Simulation summary

Q: What does collision-limit rate theory on ωB97M-V//ωB97X-D3(BJ) give for the exchange reaction ScCl3(g) + SiH(CH3)3(g) → ScHCl2(g) + SiCl(CH3)3(g) (remark: not checked against measurements; no saddle was found, and the real rate may be far lower)?
A: The upper limit to log₁₀ k at 100 °C (high-pressure limit, k in cm³ molecule⁻¹ s⁻¹) is -22.7, the upper limit to log₁₀ k at 200 °C (high-pressure limit, k in cm³ molecule⁻¹ s⁻¹) is -19.7, the upper limit to log₁₀ k at 300 °C (high-pressure limit, k in cm³ molecule⁻¹ s⁻¹) is -17.7 and the upper limit to log₁₀ k at 400 °C (high-pressure limit, k in cm³ molecule⁻¹ s⁻¹) is -16.3.